DFT results

At the SevenNet-0 (machine-learned potential) level, Pb4ZnS5 in I-4m2 shows a lowest q = 0 optical phonon frequency ν_opt (minus sign if imaginary) of -27.30 cm⁻¹.
At the PET-MAD-S 1.6 (machine-learned potential) level, Ge₃Si₅C₈ in No. 156 shows a lowest q = 0 optical phonon frequency ν_opt (minus sign if imaginary) of 85.27 cm⁻¹, an orientation-averaged phonon thermal conductivity at 300 K of 180.8 W m-1 K-1, a κ_L perpendicular to c at 300 K of 222.9 W m-1 K-1, a c-axis κ_lat at 300 K of 96.62 W m-1 K-1 and a lattice thermal conductivity (κ_xx + κ_yy + κ_zz)/3 at 300 K with one isotope per element of 250.4 W m-1 K-1.
At the DFT-r2SCAN level, YAlSn in No. 187 shows a lowest q = 0 optical phonon frequency ν_opt (minus sign if imaginary) of -32.41 cm⁻¹.
At the DFT-HSE06 level, Ta₂Co in No. 140 shows a lowest q = 0 optical phonon frequency ν_opt (minus sign if imaginary) of 71.55 cm⁻¹.
At the DFT-PBEsol level, wurtzite MgTe (-0.75% biaxial strain in the (0001) plane) shows a lowest q = 0 optical phonon frequency ν_opt (minus sign if imaginary) of 35.55 cm⁻¹, an orientation-averaged phonon thermal conductivity at 300 K of 7.859 W m-1 K-1, a κ_L perpendicular to c at 300 K of 7.366 W m-1 K-1, a c-axis κ_lat at 300 K of 8.845 W m-1 K-1 and a lattice thermal conductivity (κ_xx + κ_yy + κ_zz)/3 at 300 K with one isotope per element of 8.076 W m-1 K-1.
At the DFT-PBEsol level, Cu₃Au₂Sn in No. 12 (-3% biaxial strain in the (010) plane, other dimensions held) shows a lowest q = 0 optical phonon frequency ν_opt (minus sign if imaginary) of 85.10 cm⁻¹.
At the MACE-MPA-0 (machine-learned potential) level, EuIn₂O₄I in No. 123 shows a lowest q = 0 optical phonon frequency ν_opt (minus sign if imaginary) of -63.20 cm⁻¹.
According to DFT-PBEsol, KCuCl2 in I-42d (-0.75% biaxial strain in the (001) plane) has a lowest q = 0 optical phonon frequency ν_opt (minus sign if imaginary) of 46.12 cm⁻¹, an average high-frequency dielectric constant of 3.465 and a direction-averaged n(0) of 1.861.
At the DFT-PBEsol level, Mg₂ZnO₃ in No. 63 shows a lowest q = 0 optical phonon frequency ν_opt (minus sign if imaginary) of 138.9 cm⁻¹, an orientation-averaged phonon thermal conductivity at 300 K of 21.51 W m-1 K-1 and a lattice thermal conductivity (κ_xx + κ_yy + κ_zz)/3 at 300 K with one isotope per element of 22.05 W m-1 K-1.
According to DFT-HSE06, TiPd₂Cu in No. 139 has a lowest q = 0 optical phonon frequency ν_opt (minus sign if imaginary) of 133.6 cm⁻¹.
At the PET-OMat-S (machine-learned potential) level, Mg₂SiGeP₄ in No. 82 shows a lowest q = 0 optical phonon frequency ν_opt (minus sign if imaginary) of 114.5 cm⁻¹.
At the DFT-r2SCAN level, K6OTe2 in Fm-3m shows a lowest q = 0 optical phonon frequency ν_opt (minus sign if imaginary) of 39.24 cm⁻¹, an average high-frequency dielectric constant of 3.785, a direction-averaged n(0) of 1.946 and a birefringence Δn (n_e − n_o) of 0.000.
At the DFT-PBEsol level, TaAu₃ in No. 59 shows a lowest q = 0 optical phonon frequency ν_opt (minus sign if imaginary) of 58.03 cm⁻¹.
According to PBEsol+D3, cinnabar (HgS) in No. 154 has a lowest q = 0 optical phonon frequency ν_opt (minus sign if imaginary) of 44.05 cm⁻¹.
At the DFT-PBEsol level, Sn₃Si₅GeC₃ in No. 8 shows a lowest q = 0 optical phonon frequency ν_opt (minus sign if imaginary) of 94.84 cm⁻¹.
According to rVV10, VSTe in No. 166 has a lowest q = 0 optical phonon frequency ν_opt (minus sign if imaginary) of 24.10 cm⁻¹.